According to r2SCAN+rVV10, a sheet of TaSnSSe3 (Pm) (2 layers) has a N(E) within ~0.2 eV of E$_F$ of 0.390 states/eV per atom.